First-principles data

| compound | system | method | remark | molecular adsorption energy (negative if bound) [eV] |
|---|---|---|---|---|
| amorphous SiO₂ with 4.1 OH/nm² | tetrakis(tert-butoxo)hafnium adsorbed on a full inhibitor layer of (dimethylamino)trimethylsilane (bound by SiMe3(NMe2) + H* → SiC3H9* + C2H7N; 2.8 per nm²), lateral cell area: 1.45 nm² | ωB97M-V//r2SCAN+rVV10 | not checked against measurements; one patch of a glass that a learned potential made; the slab has a lower form | -0.94 |
| amorphous HfO2 with 6.7 OH per nm² | H2O adsorbed on a full inhibitor layer of aniline (bound by aniline + OH* → C6H6N* + H2O; 4.2 per nm²), 1.19 nm² cell | ωB97M-V//r2SCAN+rVV10 | r2SCAN+rVV10 missed its lab check on layers' densities and losses; one patch of a glass that a learned potential made | -1.01 |
| bare TiN(100) surface | bis(ethylcyclopentadienyl)ruthenium adsorbed on a full inhibitor layer of N,N-dimethylaniline (bound by PhNMe2 → C8H10N* + ½ H2; 2.2 per nm²), lateral cell area: 1.78 nm² | optB88-vdW//r2SCAN+rVV10 | not checked against measurements; its electronic state is in doubt | -1.00 |
| amorphous Si₃N₄, surface groups: 4.3 NH₂/nm² + 4.3 NH/nm² | AlCl3 adsorbed, lateral cell area: 1.16 nm² | optB88-vdW//r2SCAN+rVV10 | not checked against measurements; one patch of a glass that a learned potential made; the slab has a lower form | -2.50 |
| bare W(110) | WCl5 adsorbed, 1.13 nm² cell | rev-vdW-DF2//r2SCAN+rVV10 | this method missed its lab check on desorption; a lower, reacted state exists | -5.65 |
| OH-terminated wz-CoO(0001), 5.7 bridge-bonded OH per nm², a model for cobalt's native oxide | tricarbonyl(trimethylenemethane)ruthenium adsorbed on a full inhibitor layer of acetylacetone (enol) (bound by Hacac + OH* → C5H7O2* + H2O; 2.8 per nm²), lateral cell area: 1.40 nm² | r2SCAN+rVV10 | not checked against measurements | -0.59 |
| bare (111) face of copper | tetrakis(dimethylamido)zirconium adsorbed on a full inhibitor layer of acetic acid (bound by AcOH → C2H3O2* + ½ H2; 6.7 per nm²), lateral cell area: 1.48 nm² | rev-vdW-DF2//r2SCAN+rVV10 | not checked against measurements | -0.48 |
| amorphous TiO₂ with 4.1 OH/nm² | bis(ethylcyclopentadienyl)ruthenium adsorbed on a full inhibitor layer of butanethiol (bound by BuSH + OH* → C4H9S* + H2O; 2.7 per nm²), less one molecule per cell,, lateral cell area: 1.46 nm² | rev-vdW-DF2//r2SCAN+rVV10 | not checked against measurements; one patch of a glass that a learned potential made | -0.74 |
| a-WO₃ with 4.1 OH/nm² (W native oxide model) | (benzene)(1,3-cyclohexadiene)ruthenium adsorbed, lateral cell area: 1.46 nm² | optB88-vdW//r2SCAN+rVV10 | not checked against measurements; one patch of a glass that a learned potential made | -1.15 |
| bare (0001) face of ruthenium | bis(acetylacetonato)dicarbonylruthenium adsorbed on a full inhibitor layer of (dimethylamino)trimethylsilane (bound by SiMe3(NMe2) → SiC5H14N* + ½ H2; 1.9 per nm²), lateral cell area: 1.57 nm² | optB88-vdW//r2SCAN+rVV10 | not checked against measurements; the inhibitors move aside, over an unknown barrier | -1.07 |
| bare (110) face of molybdenum | Mo(CO)6 adsorbed on a full inhibitor layer of trimethoxy(phenyl)silane (bound by SiPh(OMe)3 → SiC9H13O3* + ½ H2; 1.3 per nm²), lateral cell area: 1.54 nm² | optB88-vdW//r2SCAN+rVV10 | not checked against measurements | -0.87 |
| amorphous Al₂O₃ with 7.2 OH/nm² | H2O adsorbed on a full inhibitor layer of (dimethylamino)trimethylsilane (bound by SiMe3(NMe2) + H* → SiC3H9* + C2H7N; 2.7 per nm²), lateral cell area: 1.11 nm² | rev-vdW-DF2//r2SCAN+rVV10 | r2SCAN+rVV10 missed its lab check on layers' densities and losses; one patch of a glass that a learned potential made; the slab has a lower form | -0.74 |
| clean C54-TiSi₂(001) | MoF6 adsorbed, lateral cell area: 1.57 nm² | r2SCAN+rVV10 | not checked against measurements; a lower, reacted state exists; includes a rearrangement of the surface; the adsorbed molecule has a nearly broken bond; the slab has a lower form | -4.51 |